{"formula": "Ti₆CoAl₂", "sg": "P6̄2m, hexagonal", "xc": "r²SCAN", "dNN(Ti–Co) [Å]": 2.42, "dNN(Ti–Al) [Å]": 2.75}
{"formula": "Nd₂CuGe₂O₈", "sg": "Cm, monoclinic", "xc": "r²SCAN", "dNN(Ge–O) [Å]": 1.75, "dNN(Cu–O) [Å]": 1.87, "dNN(Nd–O) [Å]": 2.33}
{"formula": "CrRu₅Al₄", "sg": "P4/mmm, tetragonal", "xc": "r²SCAN", "dNN(Ru–Al) [Å]": 2.55, "dNN(Cr–Ru) [Å]": 2.57}
{"formula": "Ni₂ZnIn₂", "sg": "Immm, orthorhombic", "xc": "r²SCAN", "dNN(Ni–Zn) [Å]": 2.39, "dNN(Ni–In) [Å]": 2.69}
{"formula": "ZrPd₄As₂", "sg": "P4₂/mnm, tetragonal", "xc": "r²SCAN", "dNN(Pd–As) [Å]": 2.43, "dNN(Zr–As) [Å]": 2.84}
{"formula": "KMgUCl₆", "sg": "P3̄1c, trigonal", "xc": "r2SCAN+U", "dNN(Mg–Cl) [Å]": 2.52, "dNN(U–Cl) [Å]": 2.78, "dNN(K–Cl) [Å]": 3.15}
{"formula": "NiRhPtZn", "sg": "F4̄3m, cubic", "xc": "r²SCAN", "dNN(Ni–Pt) [Å]": 2.58, "dNN(Ni–Rh) [Å]": 2.58, "dNN(Rh–Zn) [Å]": 2.58}
{"formula": "Mn₄Cu₂Ga₂N", "sg": "P4/mmm, tetragonal", "xc": "r²SCAN", "dNN(Mn–N) [Å]": 1.95, "dNN(Cu–Ga) [Å]": 2.60}
{"formula": "Cs₃PaSe₃", "sg": "C2/m, monoclinic", "xc": "r2SCAN+rVV10", "nearest-neighbour Pa–Pa distance [Å]": 2.60, "dNN(Pa–Se) [Å]": 2.76, "dNN(Cs–Se) [Å]": 3.39}
{"formula": "La4Mg3Ir2", "sg": "P2/m", "xc": "r²SCAN", "dNN(La–Ir) [Å]": 2.80, "dNN(Mg–Ir) [Å]": 3.00}
{"formula": "CuH₂P₂O₇", "sg": "C2/c, monoclinic", "xc": "r2SCAN+rVV10", "dNN(H–O) [Å]": 1.00, "dNN(P–O) [Å]": 1.51, "dNN(Cu–O) [Å]": 1.92}
{"formula": "La₂Zr₃Ge₄", "sg": "P2₁/c, monoclinic", "xc": "r²SCAN", "dNN(Zr–Ge) [Å]": 2.76, "dNN(La–Ge) [Å]": 3.04}
{"formula": "PuTiO₅", "sg": "C2/m, monoclinic", "xc": "r2SCAN+U", "dNN(Pu–O) [Å]": 1.82, "dNN(Ti–O) [Å]": 1.86}
{"formula": "Ca₆Fe₂Sn₇", "sg": "C2/m, monoclinic", "xc": "r²SCAN", "dNN(Fe–Sn) [Å]": 2.66, "nearest-neighbour Sn–Sn distance [Å]": 2.89, "dNN(Ca–Fe) [Å]": 3.25, "dNN(Ca–Sn) [Å]": 3.27}
{"formula": "ordered Ba₀.₅Sr₀.₅Mg₀.₅Zn₀.₅", "sg": "F4̄3m, cubic", "xc": "r²SCAN", "dNN(Ba–Zn) [Å]": 3.59, "dNN(Sr–Mg) [Å]": 3.59}
{"formula": "SrIrIn₃Ga", "sg": "Pmma, orthorhombic", "xc": "r²SCAN", "dNN(Ir–Ga) [Å]": 2.42, "dNN(Ir–In) [Å]": 2.84, "dNN(Sr–Ir) [Å]": 3.29}